According to ωB97M-V//ωB97X-D3(BJ), the gas-phase dissociative ionization e⁻ + AlEtCl2 → AlEtCl⁺ + Cl + 2 e⁻ (remark: not checked against measurements) has a thermodynamic energy threshold E_thr at 0 K of 11.90 eV. According to scalar-relativistic CCSD(T), an isolated pair of neutral Pb and Bi atoms (lowest electronic state found, spin-unrestricted) (remark: unlike r2SCAN's) has a net number of unpaired spins at a separation of 0.9 Å of 3. According to CCSD(T)//ωB97X-D3(BJ), cleavage of the CF2Br–H bond in gas-phase CHF2Br (remark: not checked against measurements) has a ΔE_diss(0 K) of 4.28 eV. According to rev-vdW-DF2, SiHN(CH3)2 on the silicon-terminated PtSi(011) surface, Miller index referred to axes b < a < c (remark: this method missed its lab check) has a formation energy ΔE_f with respect to gaseous CH4, NH3, SiH4 and H2 of 0.11 eV. According to ωB97M-V/C-PCM//B3LYP-D4 with no outer waters and a literature proton hydration energy, the aqueous half-reaction [Ru(NH3)(H2O)5]³⁺ + e⁻ ⇌ [Ru(NH3)(H2O)5]²⁺ (remark: the same calculation in ωB97M-V/SMD missed its lab check) has a standard electrode potential vs SHE of 1.55 V. At the r2SCAN + Boltzmann transport level, face-centred cubic copper with a clean, flat (100) surface (primitive 2D unit cell of the surface) (remark: this method missed its lab check) shows a surface diffuseness 1 − p (0 = fully specular) of 0.005, a resistivity increase due to surface scattering times film thickness, per surface, for thick films of 0.06 μΩ cm nm, a diffuse scattering fraction 1 - p before relaxation (0 for specular scattering) of 0.004 and a (ρ − ρ_bulk)·d per surface of a thick film in the fully diffuse limit of 11.41 μΩ cm nm. At the detailed balance with unit sticking on RPBE//rev-vdW-DF2 level, MoO2Br adsorbed on the Mo/N-terminated (001) surface of β-Mo2N (remark: the same calculation in rev-vdW-DF2 missed its lab check on binding energies) shows a log10(k_d/s⁻¹) for desorption at 200 °C of -21.4, a log10(k_d/s⁻¹) for desorption at 300 °C of -14.4 and a log10(k_d/s⁻¹) for desorption at 400 °C of -9.4. At the r2SCAN+rVV10 on r2SCAN geometries level, cleavage through a sheet of interstitial N in the (10-10) plane of AlN in P63mc (wurtzite structure, 1.62 N per nm² or 1 per 4 primitive cells of the plane, neutral cell, cut between atomic planes 1.79 Å apart, with Al and N outermost on both sides) (remark: not checked against measurements; may depend on the slab's thickness) shows an E_seg per N atom (bulk → relaxed cleavage surface, negative values weaken cohesion) of -2.33 eV, a change in relaxed work of separation ΔW_sep/W_sep,0 relative to the pure crystal of -11.6 % and a relaxed cleavage energy (sum over both faces) of 4.63 J/m2. At the r2SCAN+rVV10 level, acetic acid adsorbed on dried amorphous SiO2, with strained, exposed Si and 1.4 free OH per nm² (molecular adsorption, coverage 0.69 nm⁻²) (remark: this method missed its lab check; one small patch, and a learned potential made the glass; the surface is metastable, as it has a lower form; at best metastable, as a reacted form is lower in r2SCAN+rVV10) shows an adsorption energy E_ads (negative = exothermic) of -1.53 eV. According to r2SCAN meta-GGA, an O atom (bonded to 2 Ga and 1 Zn; 2.86 Å from the defect) at an O vacancy holding one H (charge -1; as H on metal; the missing O was bonded to 1 In, 1 Ga and 2 Zn; nearest metals Ga at 1.5 Å, In at 1.9 Å, Zn at 2.2 Å, In at 3.0 Å and In at 3.6 Å) in amorphous indium gallium zinc oxide with an atomic ratio of In:Ga:Zn = 2:1:2 (remark: not checked against measurements; a learned potential made the glass; metals trap two of the electrons, and in HSE06 such forms are almost never as stable as charge +1; without the cell's charged background, about 0.2 eV higher per unit of positive charge; with the core hole its sign may differ) has an initial-state O 1s core-level shift (CLS) from the mean O binding energy in the defect-free film of 0.43 eV and an initial-state chemical shift of the O 1s XPS binding energy from the same atom's defect-free value of 0.01 eV. At the RPBE//rev-vdW-DF2 level, the reaction AlH2(acac)* → AlH(acac)* + H* on Al/Sc-terminated Al3Sc(111) (acac: acetylacetonate) shows an apparent activation barrier, referenced to the gas-phase reactant of 0.16 eV. At the LAK on r2SCAN geometries level, an O atom (bonded to 2 In and 3 Zn; 2.81 Å from the defect) at interstitial H (charge -1; as H on metal; nearest metals Zn at 1.5 Å, In at 2.2 Å, Zn at 2.5 Å, In at 2.6 Å and Zn at 2.8 Å) in non-crystalline In-Zn oxide of metal composition In:Zn = 1:2 (remark: such values missed their lab check; a learned potential made the glass; usually not the lowest form at this charge; includes a lasting rearrangement of the glass) shows a ¹⁷O C_Q of 2.53 MHz. According to r2SCAN meta-GGA, an O vacancy (charge +1; the missing O was bonded to 1 In, 2 Ga and 1 Zn; nearest metals Ga at 2.0 Å, In at 2.4 Å, Ga at 2.5 Å, Ga at 2.8 Å and Zn at 2.9 Å) in amorphous InGaZnO4 (remark: not checked against measurements; a learned potential made the glass; it may ionize in a larger cell; this form is never the stable one in HSE06) has a standard deviation σ of the entire In, Ga and H hyperfine pattern in ESR of 95.4 mT, an rms EPR linewidth ΔB_rms (whole pattern, In, Ga and H hyperfine structure, top-contributing nucleus left out) of 29.6 mT and a PR_spin (fraction of cell, ≈170 atoms) of 0.039. According to optB88-vdW//r2SCAN+rVV10, tetrakis(dimethylamido)titanium adsorbed on amorphous HfO2 with 6.7 OH per 100 Å² of surface (simulation cell cross-section 1.19 nm²) (remark: not checked against measurements; includes a rearrangement of the surface; one patch of a glass that a learned potential made) has a molecular adsorption energy (negative if bound) of -1.68 eV. According to LAK, RbAu5 in #191 (crystal structure from r2SCAN) has a (ρ₀λ)_a, constant mean free path of 24.0 ×10⁻¹⁶ Ω m², a ρλ along the c axis at constant λ of 13.5 ×10⁻¹⁶ Ω m² and a ρ_0λ from the directionally averaged conductivity in the constant-mean-free-path approximation of 19.1 ×10⁻¹⁶ Ω m². At the B2GP-PLYP-D3(BJ)//ωB97X-D3(BJ) level, the gas-phase ion-pair formation e⁻ + WOCl4(PMe3) → WOCl3(PMe3)⁺ + Cl⁻ + e⁻ (remark: not checked against measurements) shows a thermodynamic energy threshold E_thr at 0 K of 6.08 eV. According to PBE0-D3(BJ)//ωB97X-D3(BJ), the P + Br dissociation channel of the isolated PBr molecule (remark: not checked against measurements) has a ΔE_diss(0 K) of 2.91 eV. According to DFT (PBEsol), a 5-atom W cluster on monolayer WS2 (unreacted with the surface) (remark: the same calculation in r2SCAN+rVV10 missed its lab check; rests on an intact structure that is metastable against reacting with the surface) has an energy of the heaped or upright form less the flat-lying form of -2.56 eV. According to r2SCAN+rVV10, layered hexagonal (held flat) GaN with Y on 16.7% of the cation sites (clamped to the wurtzite phase's (0001) plane at +1% biaxial strain, one quasi-random Ga40Y8N48 cell) has an effective coordination number around Ga of 3.2, a mean bond distance of Ga to its bonded neighbours of 1.886 angstrom, an effective coordination number around Y of 4.3, a mean bond distance of Y to its bonded neighbours of 2.202 angstrom, an effective coordination number around N of 2.9 and a mean bond distance of N to its bonded neighbours of 1.903 angstrom. At the scalar-relativistic PBE0 level, a two-atom system of uncharged P and Mo in free space (lowest state found, E(AB) − E(A) − E(B)) (remark: not checked against measurements) shows an interaction energy ΔE_int at 0.2 Å of 11390.0 eV, an interaction energy ΔE_int at 0.25 Å of 6972.2 eV, an interaction energy ΔE_int at 0.3 Å of 4564.2 eV, an interaction energy ΔE_int at 0.35 Å of 3168.3 eV, an interaction energy ΔE_int at 0.4 Å of 2277.1 eV and an interaction energy ΔE_int at 0.45 Å of 1630.6 eV. According to transition-state theory on r2SCAN+rVV10, bis(cyclopentadienyl)ruthenium adsorbed on a full inhibitor layer of acetylacetone (enol) (bound by Hacac → C5H7O2* + ½ H2; 3.4 per nm²) on bare TiN(100) (1.78 nm² cell, gas at 10 Pa) (remark: not checked against measurements; with estimated vibrations) has a log10 of the equilibrium fractional coverage by the intact molecule at 250 °C, ignoring reactions of -7.6. At the r2SCAN meta-GGA level, lanthanum-doped tetragonal ZrO2 (space group P42/nmc) with La on 12.5% of its cation sites and compensating vacancies on 3.12% of its O sites (epitaxial constraint: polar phase (001), biaxial strain +2%, orientation of lowest energy for this phase, 1 SQS, Zr28La4O62) (remark: not checked against measurements; the tetragonal cell is distorted, and is tetragonal only on average) shows an average ion-clamped dielectric constant ε_∞ of 4.88. According to DFT-LDA, anatase TiO2 with 4 interstitial H and 1 Ti vacancy in 8 formula units (most stable of the configurations tested, unstressed P1 structure, axes as in ideal anatase with a ≤ b, single-domain constant-strain values at 0 K) (remark: the same calculation in r2SCAN+rVV10 missed its lab check) has an isotropic average of the static dielectric tensor of 33.1, a static dielectric constant ε_0 in the a direction of 41.5, a static permittivity ε_b of 38.8 and a static dielectric constant along c of 19.1. At the ωB97M-V//ωB97X-D3(BJ) level, the gas-phase complex formed by MoOCl4 and Si(NH2)(OSiH3)3 before they react to give MoO(NHSi(OSiH3)3)Cl3 with loss of HCl (singlet; second reactant: a molecular model of an amino group on oxide; surface modeled: silicon oxynitride) (remark: not checked against measurements) shows an enthalpy at 298 K with respect to the infinitely separated reactants of -82.9 kJ/mol.